Simulation summary

Task: estimate the RPBE//r2SCAN+rVV10 result for the etch step (*O)3Si(SH) + HF(g) + H2O(g) → (*O)3SiF + H2O(g) + H2S(g) (HF replacing SH, with H2O as the proton's relay) on α-cristobalite SiO2(101) surface with 4.9 single silanols/nm² (computational cell spanning 1.63 nm² in the surface plane) (remark: r2SCAN+rVV10 missed its lab check on barriers).
Answer: E(TS) − E(adsorbed reactants) 1.47 eV, transition-state energy minus the sum of the isolated reactant energies 0.67 eV and reverse barrier from the adsorbed products 1.95 eV

Task: estimate the optB88-vdW//r2SCAN+rVV10 result for the reaction PH3 → PH2* + H* on H-terminated Ge(100)-(2×1), one H per surface dimer atom (cell footprint 1.28 nm²) (remark: r2SCAN+rVV10 missed its lab check on barriers).
Answer: ETS − EIS, with the adsorbed state as initial state (IS) 1.21 eV and transition-state level, with the zero of energy at the separated reactants 0.94 eV

Q: What does ωB97M-V//r2SCAN+rVV10 give for the reaction SiCl2(g) + H* → SiHCl2* (insertion in a surface bond) at a surface Si atom on Si(110):H (cell cross-section 1.25 nm² parallel to the surface) (remark: not checked against measurements)?
A: The surface reaction barrier from the adsorbed reactant, E_act is 0.80 eV, the ΔE‡ measured from the infinitely separated reactants is 0.42 eV, the reverse reaction barrier is 2.12 eV and the effective energy barrier (largest climb from any state to any later state on the path) is 0.80 eV.

Q: What does rev-vdW-DF2//r2SCAN+rVV10 give for the reaction H2S(g) → SH* + H* (dissociative adsorption) at the two atoms of one dimer (bare As and bare As) on clean GaAs(001)-c(4×4)β (the dimer is the middle one of its block, 1.28 nm² cell) (remark: r2SCAN+rVV10 missed its lab check on barriers)?
A: The surface reaction barrier from the adsorbed reactant, E_act is 1.23 eV, the ΔE‡ measured from the infinitely separated reactants is 1.05 eV, the reverse reaction barrier is 0.25 eV and the effective energy barrier (largest climb from any state to any later state on the path) is 1.23 eV.

Task: estimate the r2SCAN+rVV10 result for the reaction C (second layer) + Si (top layer) → C (top layer) + Si (second layer) (direct exchange between the top two layers; the two bonded atoms swap places directly, with no adatom or vacancy to help) on H-covered Si(001)-2×1, strained by +1.5% in its plane (cell cross-section 2.44 nm² parallel to the surface) (remark: not checked against measurements).
Answer: E_act 2.94 eV and reverse reaction barrier 3.51 eV

Task: estimate the rev-vdW-DF2 on r2SCAN+rVV10 geometries result for the reaction Si-Si + NH3 → Si-NH2 + H-Si of one molecule with one Si-Si bond in SiOₓ glass (x = 1.5, simulated as Si44O66) (3-bond average, typical sites) (remark: barely checked against measurements; the glass is a bond-switching model; probably about 0.2 eV too low, to judge by coupled cluster on molecules; many such bonds gave no path; at some sites it includes the molecule's move from another atom, where it may react more easily).
Answer: ΔE‡ relative to the molecule's lowest minimum beside the bond 2.98 eV

Q: What does optB88-vdW//r2SCAN+rVV10 give for the reaction pyrrole → C4H4N* + H* (by C-H scission, with the H going to the surface's N) on clean TiN(100) (cell footprint 1.16 nm²) (remark: r2SCAN+rVV10 missed its lab check on barriers; its electronic state is in doubt)?
A: The ETS − EIS, with the adsorbed state as initial state (IS) is 1.35 eV and the transition-state level, with the zero of energy at the separated reactants is 0.57 eV.

Task: estimate the r2SCAN+rVV10 result for the reaction Si-O + H2O → Si-OH + H-O of one molecule with one Si-O bond in amorphous Hf2Si2O5N2 (at one 1.59 Å bond picked as typical, with the attacked Si bonded to 4 O, and the leaving O to 1 Si and 1 Hf at an angle of 129° to the bond) (remark: barely checked against measurements; a learned potential made the glass; other bonds change too; probably about 0.2 eV too low, to judge by coupled cluster on molecules; the search is unsure in glasses with a metal; includes the molecule's move from another atom, where it may react more easily; the attacked bond doesn't fully break).
Answer: ΔE‡ relative to the molecule's lowest minimum beside the bond 1.42 eV

Q: What does RPBE//r2SCAN+rVV10 give for the reaction H* + H* → H2(g) (recombinative desorption) at the two atoms of the upper terrace's last dimer (Ge-H and Ge-H) on otherwise clean silicon (001) surface with (2×1) terraces separated by rebonded SB steps (cell cross-section 4.73 nm² parallel to the surface) (remark: r2SCAN+rVV10 missed its lab check on barriers; the steps were kept buckled, though a level form with spins is lower in some methods)?
A: The E_act is 1.66 eV.

Q: What does optB88-vdW//r2SCAN+rVV10 give for the reaction C4H12NOSi* + H2O → C4H13NOSi + OH* at a full inhibitor layer of bis(dimethylamino)dimethylsilane (bound by SiMe2(NMe2)2 + H* → SiC4H12N* + C2H7N; 1.7 per nm²) on a-HfO2 with an OH site density of 6.7 sites/nm² (cell footprint 1.19 nm²) (remark: r2SCAN+rVV10 missed its lab check on layers' densities and losses; one patch of a glass that a learned potential made)?
A: The ETS − EIS, with the adsorbed state as initial state (IS) is 0.54 eV, the transition-state level, with the zero of energy at the separated reactants is -0.10 eV, the reaction energy to the adsorbed products, relative to the separated reactants is -0.12 eV, the energy of the separated products relative to the separated reactants is 1.13 eV and the energy cost of desorbing the volatile by-product is 1.25 eV.

Q: What does RPBE//r2SCAN+rVV10 give for the reaction Zr(NMe2)4 → Zr(NMe2)3* + NMe2* (Zr(NMe2)4 = tetrakis(dimethylamido)zirconium) on bare Ru(0001) (1.01 nm² cell) (remark: r2SCAN+rVV10 missed its lab check on barriers; crowded by its periodic images)?
A: The ETS − EIS, with the adsorbed state as initial state (IS) is 0.59 eV and the transition-state level, with the zero of energy at the separated reactants is 0.85 eV.

Q: What does ωB97M-V//r2SCAN+rVV10 give for the reaction N-H* + ZrCp(NMe2)3 → N-Zr(C5H5)(NMe2)2* + HNMe2 (ZrCp(NMe2)3 = (cyclopentadienyl)tris(dimethylamido)zirconium) on amorphous Si3N4, surface groups: 4.3 NH2/nm² + 4.3 NH/nm² (cell footprint 1.16 nm²) (remark: r2SCAN+rVV10 missed its lab check on barriers; its edge-sharing tetrahedra may be unusually reactive; one patch of a glass that a learned potential made; the slab has a lower form)?
A: The ETS − EIS, with the adsorbed state as initial state (IS) is 0.58 eV and the transition-state level, with the zero of energy at the separated reactants is -0.64 eV.

Q: What does rev-vdW-DF2//r2SCAN+rVV10 give for the etch step *ReCl3 + *Cl → ReCl4(g) (the Re is an adatom, and takes Cl from the terrace) on Re(0001) with 5.7 Cl per nm² on its terrace (1.05 nm² cell) (remark: not checked against measurements)?
A: The E_act is 0.18 eV and the reverse barrier from the adsorbed products is 0.16 eV.

Q: What does r2SCAN+rVV10 give for the reaction PhPO3H2 → C6H6O3P* + H* (by O-H scission; PhPO3H2 = phenylphosphonic acid) on bare Mo(110) (1.12 nm² cell) (remark: this method missed its lab check on barriers)?
A: The ETS − EIS, with the adsorbed state as initial state (IS) is 0.13 eV and the transition-state level, with the zero of energy at the separated reactants is -4.13 eV.

Task: estimate the r2SCAN+rVV10 result for the reaction C5H7O2* + H2 → Hacac + H* at a full inhibitor layer of acetylacetone (enol) (bound by Hacac + OH* → C5H7O2* + H2O; 2.8 per nm²) on Cu2O(100) with 5.6 bridging OH/nm² (model of native copper oxide) (cell footprint 1.43 nm²) (remark: this method missed its lab check on layers' densities and losses; a higher saddle may lie on the way).
Answer: ETS − EIS, with the adsorbed state as initial state (IS) 1.02 eV and transition-state level, with the zero of energy at the separated reactants 0.98 eV

Q: What does r2SCAN+rVV10 give for the reaction Si-Si + NH3 → Si-NH2 + H-Si of one molecule with one Si-Si bond in hydrogenated amorphous silicon (a-Si:H) containing 10% hydrogen (H12Si108 supercell) (at one 2.45 Å bond picked for a low product, with the attacked Si bonded to 1 H and 3 Si, and the leaving Si to 4 Si at angles of 109°, 119° and 122° to the bond) (remark: barely checked against measurements; a learned potential made the glass; other bonds change too; probably about 0.2 eV too low, to judge by coupled cluster on molecules; the highest of 2 saddles; includes the molecule's move from another atom, where it may react more easily)?
A: The ΔE‡ relative to the molecule's lowest minimum beside the bond is 1.89 eV.